First-principles data

[rev-vdW-DF2] hexagonal MoPI in P-6m2, external pressure of 1 GPa: volume = 20.3 Å³/atom
[r2SCAN0] BaGeZr2O6 in Pmm2: calculated smallest direct gap = 5.621 eV
[DFT-PBE] hexagonal Sc5Pb3 in P63/mcm: density of states within about 0.4 eV of the Fermi level = 0.781 states/eV per atom
[r2SCAN+D3(BJ)] monoclinic SnGeSi4P8 in Pm: density of states within about 0.4 eV of the Fermi level = 0.153 states/eV per atom